Simulation summary

DFT-r2SCAN predicts that the (010) surface plane of Co$_{2}$LaY in Amm2 (film thickness 10.0 Å) has a DOS near E$_{F}$ (about ±0.2 eV) of 0.910 states/eV per atom.
DFT-HSE06 predicts that the (010) surface plane of Ag$_{2}$Au$_{3}$Ba$_{3}$ in Cmcm (film thickness 11.6 Å) has a DOS near E$_{F}$ (about ±0.2 eV) of 0.404 states/eV per atom.
DFT-r2SCAN gives the (010) surface of TiRu3P2 in Pmc21 (13.6 Å film) a DOS near E$_{F}$ (about ±0.2 eV) of 0.425 states/eV per atom.
r2SCAN+rVV10 predicts that the (11$\bar{2}$0) surface plane of CrN$_{2}$W in R3m (film thickness 8.5 Å) (remark: not the ground state) has a DOS near E$_{F}$ (about ±0.2 eV) of 0.204 states/eV per atom, a spin polarisation in the vicinity of the Fermi level of 57.96 % and a largest local spin magnetic moment μ$_{spin}$ of 3.232 μB.
DFT-HSE06 gives the (110) surface plane of Ag$_{3}$PdSc$_{4}$ in P4/mmm (film thickness 4.7 Å) a DOS near E$_{F}$ (about ±0.2 eV) of 0.786 states/eV per atom.
DFT-r2SCAN gives the (11$\bar{2}$0) surface plane of Au$_{3}$Pt in P$\bar{6}$m2 (film thickness 4.2 Å) (remark: doubtful) a DOS near E$_{F}$ (about ±0.2 eV) of 0.591 states/eV per atom.
DFT-PBEsol gives the (110) surface plane of Ni$_{4}$Si in I4/m (film thickness 7.7 Å) a DOS near E$_{F}$ (about ±0.2 eV) of 1.262 states/eV per atom.
PBEsol+D3(BJ) predicts that the (110) surface plane of SrTl in Pm$\bar{3}$m (film thickness 17.0 Å) has a DOS near E$_{F}$ (about ±0.2 eV) of 0.700 states/eV per atom.